Simulation summary

crystal & case & functional & remark & net Ni growth per cycle (200 °C) [atoms/nm²] \\
\hline
thermal ALD of nickel films on Ni(111) from Ni(CH$_{2}$CHCH$_{2}$)$_{2}$, with O$_{3}$ as the second reactant & doses: 10 Pa for 2 s then 100 Pa for 10 s, with 5 s purges & a mean-field microkinetic model on optB88-vdW//rev-vdW-DF2 (worse than guessing on published processes) & this model missed its lab check; the growth of metal is probably false, as such processes give oxides; the model has no sink for the precursor's carbon, so any that stays limits growth; saturation is unsure, as dense layers rebuild the surface; self-limited growth & 2.7 \\